Formula; Symmetry; Theory; Formation energy [eV/atom]
SrRhP; #194; DFT (r2SCAN); -1.04
Gd(CN2)F; #63; DFT (r2SCAN); -1.82